compound, case, theory, Te Hirshfeld charge [e], Cl Hirshfeld charge [e], OtBu Hirshfeld charge [e]
gaseous TeCl(OtBu), name: (tert-butoxo)chlorotellurium, ωB97X-D3(BJ), 0.29, -0.16, -0.12